DFT results

We ran DFT (PBEsol) on a neutral V_Hf center (site 2 of 2) in Zr4Hf3N7 [C2/m] (relative to the pure elements, supercell of 42 atoms) and found that its defect formation enthalpy ΔH_f is 3.3 eV.
We ran HSE06 hybrid DFT on a neutral V_Au center in Ga3AuNi4 [P4/mmm] (relative to the pure elements, supercell of 32 atoms) (remark: doubtful: it includes the strain energy of another functional's geometry) and found that its defect formation enthalpy ΔH_f is 1.3 eV.
When a neutral Pd vacancy (next to 2 Co, 6 Ni and 5 Pd) in Co3Pd2Ni5 [Cm] (30-atom cell, from the pure elements) is calculated with MACE-MPA-0 (machine-learned potential), the defect formation enthalpy ΔH_f is 1.5 eV.
When a neutral Mg_i center in Pb5Mg2Se7 [P-1] (relative to the pure elements, supercell of 28 atoms) is calculated with DFT-LDA (remark: doubtful: it includes the strain energy of another functional's geometry), the defect formation enthalpy ΔH_f is 0.6 eV.
When a neutral V_Na center in post-perovskite sodium zinc fluoride [Cmcm] (relative to the pure elements, supercell of 30 atoms) is calculated with SCAN+rVV10 (remark: doubtful: it includes the strain energy of another functional's geometry), the defect formation enthalpy ΔH_f is 6.2 eV.
When a neutral O_i center in Al6GaAg2 [C2/m] (relative to the pure elements, supercell of 27 atoms) is calculated with HSE06 hybrid DFT (remark: doubtful: it includes the strain energy of another functional's geometry), the defect formation enthalpy ΔH_f is -3.3 eV.
We ran HSE06 hybrid DFT on a neutral Hf_V center in RhV3Hf2 [R-3m] (relative to the pure elements, supercell of 24 atoms) (remark: doubtful: it includes the strain energy of another functional's geometry) and found that its defect formation enthalpy ΔH_f is 0.9 eV.
When a neutral V_I center (5-fold site) in α-cesium tetraiodocadmate [P2_1/m] (relative to the pure elements, supercell of 28 atoms) is calculated with SCAN+rVV10 (remark: doubtful: it includes the strain energy of another functional's geometry), the defect formation enthalpy ΔH_f is 3.2 eV.
We ran r2SCAN+SOC on a neutral Ru_Sn center in SnIrRuTi [I-4m2] (relative to the pure elements, supercell of 32 atoms) and found that its defect formation enthalpy ΔH_f is 1.2 eV.
We ran r2SCAN meta-GGA on a neutral V_Ba center in FeCaBa2O6 [Fm-3m] (relative to the pure elements, supercell of 30 atoms) (remark: doubtful) and found that its defect formation enthalpy ΔH_f is 9.1 eV.
We ran DFT (PBEsol) on a neutral La_Ni center in Ni2Ir3La [P6/mmm] (relative to the pure elements, supercell of 36 atoms) and found that its defect formation enthalpy ΔH_f is 1.9 eV.
We ran MACE-MPA-0 (machine-learned potential) on a neutral Zn vacancy (5-fold site) in Ba2Zn3In4Sn [P-4m2] (30-atom cell, from the pure elements) and found that its defect formation enthalpy ΔH_f is 0.2 eV.
When a neutral Zr_Cu center in CuRh2Zr [Fm-3m] (relative to the pure elements, supercell of 32 atoms) is calculated with optB86b-vdW (remark: doubtful: it includes the strain energy of another functional's geometry), the defect formation enthalpy ΔH_f is -1.9 eV.
When a neutral V_In center (site 6 of 6) in In3PAs2 [P3m1] (relative to the pure elements, supercell of 48 atoms) is calculated with DFT-LDA (remark: doubtful: it includes the strain energy of another functional's geometry), the defect formation enthalpy ΔH_f is 3.4 eV.
When a neutral Sr-on-Mn antisite in Sr2MnSi2O7 [P-421m] (48-atom cell, from the pure elements) is calculated with r2SCAN+rVV10 (remark: doubtful: it includes the strain energy of another functional's geometry), the defect formation enthalpy ΔH_f is -1.6 eV.
We ran r2SCAN+rVV10 on a neutral H_i center in GeSi11 [R3] (48-atom simulation cell, Si-rich chemical potentials) and found that its defect formation enthalpy ΔH_f is 1.7 eV.
We ran HSE06 hybrid DFT on a neutral V_Te center in La2TeH4 [R-3m] (relative to the pure elements, supercell of 49 atoms) (remark: doubtful: it includes the strain energy of another functional's geometry) and found that its defect formation enthalpy ΔH_f is 3.9 eV.
When a neutral V_Hf center in Hf2Mg3 [R-3m] (35-atom simulation cell, Mg-rich chemical potentials) is calculated with PET-MAD-S 1.6 (machine-learned potential), the defect formation enthalpy ΔH_f is 2.2 eV.
We ran DFT-LDA on a neutral In-on-As antisite (site 2 of 5) in In7GaAs5Sb3 [R3m] (48-atom cell, from the pure elements) (remark: doubtful: it includes the strain energy of another functional's geometry) and found that its defect formation enthalpy ΔH_f is 1.7 eV.
When a neutral Hf_Ir center in PdIrHfSc [F-43m] (relative to the pure elements, supercell of 32 atoms) is calculated with PET-MAD-S 1.6 (machine-learned potential), the defect formation enthalpy ΔH_f is 3.2 eV.
We ran r2SCAN meta-GGA on a neutral V_Ag center in Ag2CoSc6 [Amm2] (relative to the pure elements, supercell of 27 atoms) and found that its defect formation enthalpy ΔH_f is 1.3 eV.
We ran DFT-LDA on a neutral Si_i center in beta-silicon nitride [P6_3/m] (28-atom simulation cell, N-rich chemical potentials) (remark: doubtful: it includes the strain energy of another functional's geometry) and found that its defect formation enthalpy ΔH_f is 9.4 eV.
When a neutral V_Te center (site 1 of 6) in Bi2Sb4Se3Te6 [P3m1] (relative to the pure elements, supercell of 45 atoms) is calculated with r2SCAN+D3(BJ), the defect formation enthalpy ΔH_f is 1.7 eV.
When a neutral V_C center (next to 2 Nb and 4 Ta) in Nb2Ta4HfC7 [C2/m] (relative to the pure elements, supercell of 28 atoms) is calculated with PET-OMAD-S (machine-learned potential), the defect formation enthalpy ΔH_f is 0.5 eV.
We ran HSE06 hybrid DFT on a neutral Ti-on-Ga antisite in Ti2Ga [I4/mmm] (27-atom cell, Ga-rich) (remark: doubtful: it includes the strain energy of another functional's geometry) and found that its defect formation enthalpy ΔH_f is 1.9 eV.
When a neutral C vacancy (next to 2 Si) in SnSi7C2 [Cm] (30-atom cell, from the pure elements) is calculated with r2SCAN meta-GGA, the defect formation enthalpy ΔH_f is 1.5 eV.
When a neutral Ni_Fe center in Ni5Pt4Fe4 [P-1] (relative to the pure elements, supercell of 26 atoms) is calculated with HSE06 hybrid DFT (remark: doubtful: it includes the strain energy of another functional's geometry), the defect formation enthalpy ΔH_f is 0.5 eV.
We ran DFT (PBEsol) on a neutral C_Si center in TaSiC2 [P-4m2] (relative to the pure elements, supercell of 32 atoms) and found that its defect formation enthalpy ΔH_f is 4.3 eV.
We ran MACE-MPA-0 (machine-learned potential) on a neutral V_Ir center (site 1 of 2) in IrBa [P6_3/mmc] (32-atom simulation cell, Ir-rich chemical potentials) and found that its defect formation enthalpy ΔH_f is 1.0 eV.
We ran PET-OMat-S (machine-learned potential) on a neutral V_Rb center in OsRb2F6 [P-3m1] (relative to the pure elements, supercell of 27 atoms) and found that its defect formation enthalpy ΔH_f is 2.9 eV.
When a neutral V_Se center (next to 1 Cd and 3 Mg) in Cd2Mg2Se3Te [Cm] (relative to the pure elements, supercell of 32 atoms) is calculated with DFT (PBEsol), the defect formation enthalpy ΔH_f is 3.5 eV.
We ran PBEsol+SOC on a neutral V_Ge center (site 3 of 5) in Sn3Ge5Si4 [Cm] (relative to the pure elements, supercell of 36 atoms) (remark: doubtful: it includes the strain energy of another functional's geometry) and found that its defect formation enthalpy ΔH_f is 1.5 eV.